First-principles data

Q: What does DFT-PBEsol give for hcp erbium (remark: 4f moments left out)?
A: The local spin moment on Er is 0.00 μ_B.
In experiments on it, the ordered moment is 9 μB (hcp, for Er, neutron diffraction).